LAK on r²SCAN geometries run on a-In–Ga–Zn–O with cation ratio In:Ga:Zn = 4:1:1, O atom (bonded to 3 In and 1 Zn; 3.40 Å from the defect) at an O vacancy holding one H (charge -1; as H on metal; the missing O was bonded to 2 In and 1 Ga; nearest metals In at 1.7 Å, In at 1.8 Å, In at 2.1 Å, In at 3.0 Å and In at 3.6 Å) (remark: such values missed their lab check; a learned potential made the glass; it may ionize in a larger cell; metals trap two of the electrons, and in HSE06 such forms are almost never as stable as charge +1) finished: ¹⁷O QCC (C_Q) = 1.10 MHz
LAK on r²SCAN geometries run on non-crystalline In-Zn oxide of metal composition In:Zn = 2:1, O atom (bonded to 4 In; 2.57 Å from the defect) at interstitial H (charge -1; as a hydroxyl; nearest metals In at 2.3 Å, Zn at 2.3 Å, In at 2.4 Å, In at 2.5 Å and In at 2.9 Å) (remark: such values missed their lab check; a learned potential made the glass; it may ionize in a larger cell; metals trap two of the electrons, and in HSE06 such forms are almost never as stable as charge +1; includes a lasting rearrangement of the glass) finished: ¹⁷O QCC (C_Q) = 1.94 MHz
LAK on r²SCAN geometries run on non-crystalline In-Zn oxide of metal composition In:Zn = 1:3, O atom (bonded to 1 In and 3 Zn; 3.72 Å from the defect) at interstitial H (charge +1; as a hydroxyl; nearest metals Zn at 2.5 Å, Zn at 2.5 Å, Zn at 2.6 Å, Zn at 2.6 Å and Zn at 2.6 Å) (remark: such values missed their lab check; a learned potential made the glass; includes a lasting rearrangement of the glass) finished: ¹⁷O QCC (C_Q) = -3.28 MHz
r²SCAN with semicore states run on amorphous InGaZnO4 of low density (4.75 g/cm³), O atom (bonded to 4 Zn at 1.94 to 2.05 Å), defect-free, quenched sample 4 (remark: such values missed their lab check; a learned potential made the glass) finished: ¹⁷O QCC (C_Q) = -2.43 MHz
DFT-r2SCAN run on a-In–Ga–Zn–O with cation ratio In:Ga:Zn = 10:1:1, O atom (bonded to 2 In and 1 Ga; 3.38 Å from the defect) at interstitial H (charge -1; as a hydroxyl; nearest metals In at 2.5 Å, In at 2.8 Å, In at 2.8 Å, Ga at 2.8 Å and Zn at 2.9 Å) (remark: such values missed their lab check; a learned potential made the glass; it may ionize in a larger cell; metals trap two of the electrons, and in HSE06 such forms are almost never as stable as charge +1; includes a lasting rearrangement of the glass) finished: ¹⁷O QCC (C_Q) = 4.88 MHz, electric field gradient asymmetry parameter = 0.26
HSE06 on r²SCAN geometries run on a-In–Ga–Zn–O with cation ratio In:Ga:Zn = 1:1:2, O atom (bonded to 1 In, 1 Ga and 2 Zn; 3.31 Å from the defect) at interstitial H (charge -1; as H on metal; nearest metals In at 1.8 Å, In at 1.9 Å, Zn at 2.2 Å, Zn at 2.9 Å and Zn at 3.2 Å) (remark: such values missed their lab check; a learned potential made the glass; usually not the lowest form at this charge; includes a lasting rearrangement of the glass; the sign means little, as η is near 1) finished: ¹⁷O QCC (C_Q) = -3.03 MHz
LAK on r²SCAN geometries run on a-In–Ga–Zn–O with cation ratio In:Ga:Zn = 1:4:1, O atom (bonded to 2 In and 1 Ga; 3.68 Å from the defect) at interstitial H (charge +1; as a hydroxyl; nearest metals Ga at 2.4 Å, Ga at 2.6 Å, In at 2.6 Å, Ga at 2.8 Å and Ga at 2.9 Å) (remark: such values missed their lab check; a learned potential made the glass; includes a lasting rearrangement of the glass) finished: ¹⁷O QCC (C_Q) = 4.62 MHz
r²SCAN with semicore states run on a-In–Ga–Zn–O with cation ratio In:Ga:Zn = 1:1:4, O atom (bonded to 2 In and 2 Zn at 2.02 to 2.26 Å), melt-quench model no. 1, without defects (remark: such values missed their lab check; a learned potential made the glass) finished: ¹⁷O QCC (C_Q) = 4.10 MHz
HSE06 on r²SCAN geometries run on amorphous In-Zn oxide (In:Zn = 1:2), O atom (bonded to 2 In and 2 Zn at 2.02 to 2.19 Å), defect-free, quenched sample 1 (remark: such values missed their lab check; a learned potential made the glass) finished: ¹⁷O QCC (C_Q) = 2.12 MHz
LAK on r²SCAN geometries run on non-crystalline In-Ga oxide of metal composition In:Ga = 1:1, O atom (bonded to 3 In and 1 Ga; 3.00 Å from the defect) at an O vacancy holding two H (charge +2; as one H on metal and a hydroxyl; the missing O was bonded to 1 In and 2 Ga; nearest metals In at 2.0 Å, Ga at 2.2 Å, Ga at 2.2 Å, Ga at 3.2 Å and In at 3.3 Å) (remark: such values missed their lab check; a learned potential made the glass; the structure isn't a minimum in HSE06) finished: ¹⁷O QCC (C_Q) = 2.82 MHz
HSE06 on r²SCAN geometries run on amorphous In-Ga oxide (In:Ga = 3:1), O atom (bonded to 3 Ga; 3.33 Å from the defect) at an O vacancy holding one H (charge -1; as H on metal; the missing O was bonded to 1 In and 2 Ga; nearest metals Ga at 1.8 Å, In at 2.0 Å, Ga at 2.7 Å, Ga at 3.0 Å and Ga at 3.5 Å) (remark: such values missed their lab check; a learned potential made the glass; it may ionize in a larger cell; metals trap two of the electrons, and in HSE06 such forms are almost never as stable as charge +1) finished: ¹⁷O QCC (C_Q) = 6.75 MHz
DFT-r2SCAN run on non-crystalline In-Zn oxide of metal composition In:Zn = 5:1, O atom (bonded to 3 In and 1 Zn; 3.67 Å from the defect) at interstitial H (charge +1; as a hydroxyl; nearest metals In at 2.6 Å, In at 2.7 Å, In at 2.9 Å, In at 3.0 Å and In at 3.2 Å) (remark: such values missed their lab check; a learned potential made the glass) finished: ¹⁷O QCC (C_Q) = -2.15 MHz, electric field gradient asymmetry parameter = 0.89
DFT-r2SCAN run on a-In–Ga–Zn–O with cation ratio In:Ga:Zn = 1:3:6, O atom (bonded to 1 Ga and 2 Zn at 1.79 to 1.97 Å) (the lower in coupling of 2 such), melt-quench model no. 2, without defects (remark: such values missed their lab check; a learned potential made the glass) finished: ¹⁷O QCC (C_Q) = -5.09 MHz, electric field gradient asymmetry parameter = 0.73
HSE06 on r²SCAN geometries run on a-In–Ga–Zn–O with cation ratio In:Ga:Zn = 2:1:1, O atom (bonded to 3 In; 2.98 Å from the defect) at an O vacancy holding one H (charge +1; as H on metal; the missing O was bonded to 1 In, 1 Ga and 1 Zn; nearest metals Ga at 1.7 Å, Zn at 2.1 Å, In at 2.1 Å, In at 3.6 Å and In at 3.8 Å) (remark: such values missed their lab check; a learned potential made the glass) finished: ¹⁷O QCC (C_Q) = 5.51 MHz
DFT-r2SCAN run on non-crystalline Ga-Zn oxide of metal composition Ga:Zn = 5:1, O atom (bonded to 2 Ga and 1 Zn; to 3 Ga and 1 Zn without the defect; 1.41 Å from the defect) at interstitial H (charge +1; as a hydroxyl; nearest metals Ga at 2.3 Å, Ga at 2.4 Å, Zn at 2.4 Å, Ga at 2.7 Å and Ga at 2.8 Å) (remark: such values missed their lab check; a learned potential made the glass) finished: ¹⁷O QCC (C_Q) = 2.39 MHz, electric field gradient asymmetry parameter = 0.76
DFT-r2SCAN run on a-In–Ga–Zn–O with cation ratio In:Ga:Zn = 1:3:2, O atom (bonded to 1 In, 1 Ga and 1 Zn; 3.05 Å from the defect) at interstitial H (charge +1; as a hydroxyl; nearest metals Zn at 2.5 Å, In at 2.5 Å, Ga at 2.5 Å, Zn at 2.6 Å and In at 2.7 Å) (remark: such values missed their lab check; a learned potential made the glass) finished: ¹⁷O QCC (C_Q) = 5.58 MHz, electric field gradient asymmetry parameter = 0.11